{"formula": "Rb2NaAsBr6", "sg": "P21/c", "xc": "HSE", "calculated energy gap [eV]": 3.44}
{"formula": "lanthanum zinc germanide La6ZnGe2", "sg": "#71", "xc": "r²SCAN", "Drude plasma energy ħΩ_p [eV]": 1.37, "√⟨v_F²⟩ [×10⁵ m/s]": 1.66, "ρ_0 × λ [×10⁻¹⁶ Ω m²]": 48.6, "minimum plasma frequency [eV]": 1.18, "Drude plasma energy (maximum over directions) [eV]": 1.53, "product of resistivity and electron mean free path along the most favourable axis [×10⁻¹⁶ Ω m²]": 37.8}
{"formula": "SrCoIn4 intermetallic", "sg": "#63", "xc": "r²SCAN", "electric field gradient V_zz at Sr [×10²¹ V/m²]": 2.96, "Sr-site field-gradient asymmetry parameter": 0.20, "Sr NQCC (absolute value) [MHz]": 21.9, "frequency of the uppermost Sr NQR line [MHz]": 3.63, "electric field gradient V_zz at Co [×10²¹ V/m²]": -1.51, "Co-site field-gradient asymmetry parameter": 0.30}
{"formula": "barium strontium copper oxide Ba2SrCu3O6", "sg": "#123", "xc": "r²SCAN", "V/N [Å^3/atom]": 15.3}
{"formula": "FeTiV4O12", "sg": "C2", "xc": "r2SCAN+U", "Curie-Weiss temperature θ_CW [K]": 4.3}
{"formula": "LiGeSbF6", "sg": "P3", "xc": "r2SCAN+rVV10", "5p orbital population per Sb atom (occupied states)": 1.2, "occupied Sb 5p band centre relative to the VBM [eV]": -4.34, "2p orbital population per F atom (occupied states)": 5.6, "occupied F 2p band centre relative to the VBM [eV]": -3.87}
{"formula": "CuMnF6", "sg": "R-3", "xc": "HSE", "calculated smallest direct gap [eV]": 3.30}
{"formula": "C15H12Cl2O2", "sg": "P-1", "xc": "r2SCAN + spin-orbit coupling", "spin splitting of the valence band [meV]": 0.00, "valence-band spin-splitting constant [eV Å]": 0.00, "magnitude of the conduction-band spin splitting [meV]": 0.00, "k-linear conduction-band spin-splitting coefficient [eV Å]": 0.00}